First-principles data

[PBEsol] intermetallic La6Al7 (R-3m): elastic stiffness c33 = 116.9 GPa, elastic stiffness c44 = 27.33 GPa, Poisson's ratio (Hill) = 0.260, speed of sound (longitudinal, polycrystalline) = 4.387 km/s, S-wave velocity of the polycrystalline material = 2.498 km/s, θD from elastic constants = 285.5 K
[HSE06] intermetallic HfTi2Ga2 (P4/mbm): elastic stiffness c33 = 192.6 GPa, elastic stiffness c44 = 112.6 GPa, Poisson's ratio (Hill) = 0.216
[PBEsol] zirconium niobium carbide (Zr2Nb2C3) (R-3m): elastic stiffness c33 = 323.3 GPa, elastic stiffness c44 = 52.78 GPa, Poisson's ratio (Hill) = 0.307, speed of sound (longitudinal, polycrystalline) = 6.697 km/s, S-wave velocity of the polycrystalline material = 3.536 km/s, θD from elastic constants = 497.4 K
[PBEsol] ordered Rb0.5Na0.5HgBr3 (R-3): elastic stiffness c33 = 16.55 GPa, elastic stiffness c44 = 3.54 GPa, Poisson's ratio (Hill) = 0.319, speed of sound (longitudinal, polycrystalline) = 1.966 km/s, S-wave velocity of the polycrystalline material = 1.014 km/s, θD from elastic constants = 102.1 K
[r2SCAN] CdGa2SiAs4 (I-42m): elastic stiffness c33 = 104.5 GPa, elastic stiffness c44 = 53.49 GPa, Poisson's ratio (Hill) = 0.256, speed of sound (longitudinal, polycrystalline) = 4.925 km/s, S-wave velocity of the polycrystalline material = 2.822 km/s, θD from elastic constants = 326.4 K
[PBEsol] francium chromium selenide (FrCrSe2) (R-3m): elastic stiffness c33 = 91.41 GPa, elastic stiffness c44 = 29.54 GPa, maximum atom-resolved spin moment = 3.016 μB, Poisson's ratio (Hill) = 0.252, speed of sound (longitudinal, polycrystalline) = 3.535 km/s, S-wave velocity of the polycrystalline material = 2.035 km/s
[vdW-DF3-opt2] intermetallic ScVFe2 (P4/mmm): elastic stiffness c33 = 297.9 GPa, elastic stiffness c44 = 67.48 GPa, Poisson's ratio (Hill) = 0.300, speed of sound (longitudinal, polycrystalline) = 6.588 km/s, S-wave velocity of the polycrystalline material = 3.524 km/s, θD from elastic constants = 499.5 K
[PBEsol] Sc4AgZn (P4/mmm): elastic stiffness c33 = 93.24 GPa, elastic stiffness c44 = 50.17 GPa, Poisson's ratio (Hill) = 0.300, speed of sound (longitudinal, polycrystalline) = 4.905 km/s, S-wave velocity of the polycrystalline material = 2.622 km/s, θD from elastic constants = 318.1 K
[r2SCAN] zirconium titanium cobalt selenide (Zr3Ti3CoSe2) (P-62m): elastic stiffness c33 = 231.5 GPa, elastic stiffness c44 = 98.40 GPa, Poisson's ratio (Hill) = 0.262, speed of sound (longitudinal, polycrystalline) = 6.024 km/s, S-wave velocity of the polycrystalline material = 3.423 km/s, θD from elastic constants = 438.2 K
[PBEsol] intermetallic ZrNiCuAl (P-6m2): elastic stiffness c33 = 255.8 GPa, elastic stiffness c44 = 59.25 GPa, Poisson's ratio (Hill) = 0.299, speed of sound (longitudinal, polycrystalline) = 5.987 km/s, S-wave velocity of the polycrystalline material = 3.205 km/s, θD from elastic constants = 435.7 K
[PBEsol] intermetallic SrCaNiZn (R3m): elastic stiffness c33 = 31.50 GPa, elastic stiffness c44 = 7.68 GPa, Poisson's ratio (Hill) = 0.324, speed of sound (longitudinal, polycrystalline) = 3.347 km/s, S-wave velocity of the polycrystalline material = 1.709 km/s, θD from elastic constants = 188.0 K
[HSE06] La8GeSe4S3 (R-3m): elastic stiffness c33 = 108.8 GPa, elastic stiffness c44 = 61.25 GPa, Poisson's ratio (Hill) = 0.266
[rVV10] ordered In0.625Ga0.375Se0.75S0.25 (P3m1): elastic stiffness c33 = 40.51 GPa, elastic stiffness c44 = 7.97 GPa, Poisson's ratio (Hill) = 0.286
[PBEsol] BaCaNi4Ge2 (P-6m2): elastic stiffness c33 = 109.7 GPa, elastic stiffness c44 = 14.14 GPa, Poisson's ratio (Hill) = 0.314, speed of sound (longitudinal, polycrystalline) = 4.430 km/s, S-wave velocity of the polycrystalline material = 2.307 km/s, θD from elastic constants = 290.5 K
[PBEsol] intermetallic Ca2ScAg3 (P4/mmm): elastic stiffness c33 = 78.90 GPa, elastic stiffness c44 = 25.56 GPa, Poisson's ratio (Hill) = 0.322
[PBEsol] Hf3Ti3CoSb2 (P-62m): elastic stiffness c33 = 197.0 GPa, elastic stiffness c44 = 78.68 GPa, Poisson's ratio (Hill) = 0.276, speed of sound (longitudinal, polycrystalline) = 4.795 km/s, S-wave velocity of the polycrystalline material = 2.667 km/s, θD from elastic constants = 334.1 K
[PBEsol] palladium nickel silicide (PdNi2Si4) (R-3m): elastic stiffness c33 = 355.9 GPa, elastic stiffness c44 = 77.23 GPa, Poisson's ratio (Hill) = 0.330, speed of sound (longitudinal, polycrystalline) = 6.633 km/s, S-wave velocity of the polycrystalline material = 3.343 km/s, θD from elastic constants = 469.1 K
[PBEsol] Ti6C2O (P42/mnm): elastic stiffness c33 = 405.6 GPa, elastic stiffness c44 = 123.8 GPa, Poisson's ratio (Hill) = 0.248, speed of sound (longitudinal, polycrystalline) = 8.615 km/s, S-wave velocity of the polycrystalline material = 4.987 km/s, θD from elastic constants = 710.1 K
[PBEsol] TiV2NiSi2 (R-3m): elastic stiffness c33 = 255.8 GPa, elastic stiffness c44 = 104.1 GPa, Poisson's ratio (Hill) = 0.399
[PBEsol] LaIr2GeSi (I4mm): elastic stiffness c33 = 216.8 GPa, elastic stiffness c44 = 104.6 GPa, Poisson's ratio (Hill) = 0.238, speed of sound (longitudinal, polycrystalline) = 4.959 km/s, S-wave velocity of the polycrystalline material = 2.909 km/s, θD from elastic constants = 368.1 K
[r2SCAN] calcium yttrium aluminum oxide (CaY2AlO) (P4/mmm): elastic stiffness c33 = 139.7 GPa, elastic stiffness c44 = 59.33 GPa, Poisson's ratio (Hill) = 0.205, speed of sound (longitudinal, polycrystalline) = 6.170 km/s, S-wave velocity of the polycrystalline material = 3.760 km/s, θD from elastic constants = 446.3 K
[PBEsol] ordered In0.5Ga0.5S0.25Te0.75 (R3m): elastic stiffness c33 = 64.80 GPa, elastic stiffness c44 = 23.05 GPa, Poisson's ratio (Hill) = 0.318, speed of sound (longitudinal, polycrystalline) = 3.441 km/s, S-wave velocity of the polycrystalline material = 1.779 km/s, θD from elastic constants = 202.8 K
[r2SCAN] HfNbCS (P-6m2): elastic stiffness c33 = 355.4 GPa, elastic stiffness c44 = 141.1 GPa, Poisson's ratio (Hill) = 0.236, speed of sound (longitudinal, polycrystalline) = 6.260 km/s, S-wave velocity of the polycrystalline material = 3.680 km/s, θD from elastic constants = 500.6 K
[PBEsol] niobium sulfide (Nb5S4) (I4/m): elastic stiffness c33 = 268.5 GPa, elastic stiffness c44 = 91.30 GPa, Poisson's ratio (Hill) = 0.294, speed of sound (longitudinal, polycrystalline) = 6.110 km/s, S-wave velocity of the polycrystalline material = 3.301 km/s, θD from elastic constants = 428.2 K
[PBEsol] scandium ruthenium cobalt phosphide (ScRuCoP2) (I-4m2): elastic stiffness c33 = 350.6 GPa, elastic stiffness c44 = 82.54 GPa, Poisson's ratio (Hill) = 0.286, speed of sound (longitudinal, polycrystalline) = 7.086 km/s, S-wave velocity of the polycrystalline material = 3.881 km/s, θD from elastic constants = 542.3 K
[PBEsol] ordered YCuGe0.5Sn0.5 (P3m1): elastic stiffness c33 = 127.0 GPa, elastic stiffness c44 = 74.04 GPa, Poisson's ratio (Hill) = 0.235, speed of sound (longitudinal, polycrystalline) = 4.961 km/s, S-wave velocity of the polycrystalline material = 2.920 km/s, θD from elastic constants = 357.8 K
[PBEsol] Nb4InC2P (P-6m2): elastic stiffness c33 = 311.7 GPa, elastic stiffness c44 = 140.6 GPa, Poisson's ratio (Hill) = 0.252, speed of sound (longitudinal, polycrystalline) = 6.676 km/s, S-wave velocity of the polycrystalline material = 3.844 km/s, θD from elastic constants = 521.8 K
[r2SCAN] cesium rubidium gold antimonide (CsRb2Au3Sb2) (R-3m): elastic stiffness c33 = 40.88 GPa, elastic stiffness c44 = 10.87 GPa, Poisson's ratio (Hill) = 0.301, speed of sound (longitudinal, polycrystalline) = 2.115 km/s, S-wave velocity of the polycrystalline material = 1.128 km/s, θD from elastic constants = 115.1 K
[PBEsol] YMnPdSi2 (I-4m2): elastic stiffness c33 = 247.2 GPa, elastic stiffness c44 = 91.10 GPa, Poisson's ratio (Hill) = 0.263, speed of sound (longitudinal, polycrystalline) = 6.404 km/s, S-wave velocity of the polycrystalline material = 3.631 km/s, θD from elastic constants = 479.9 K
[PBEsol] V2CSn MAX phase (P63/mmc): elastic stiffness c33 = 270.3 GPa, elastic stiffness c44 = 97.22 GPa, Poisson's ratio (Hill) = 0.267, speed of sound (longitudinal, polycrystalline) = 5.824 km/s, S-wave velocity of the polycrystalline material = 3.283 km/s, θD from elastic constants = 460.7 K
[r2SCAN] intermetallic RuCo2PtAl4 (R-3m): elastic stiffness c33 = 376.4 GPa, elastic stiffness c44 = 96.78 GPa, Poisson's ratio (Hill) = 0.279, speed of sound (longitudinal, polycrystalline) = 6.341 km/s, S-wave velocity of the polycrystalline material = 3.509 km/s, θD from elastic constants = 500.9 K
[PBEsol] Cs2GeBr4ClI (I4mm): elastic stiffness c33 = 15.79 GPa, elastic stiffness c44 = 8.12 GPa, maximum zone-centre vibrational frequency of the computational cell = 285.6 cm⁻¹, enthalpy of mixing ΔH_mix from the I4mm end members Cs2GeCl5I and Cs2GeBr5I = 1.450 meV per atom, Poisson's ratio (Hill) = 0.267, speed of sound (longitudinal, polycrystalline) = 2.090 km/s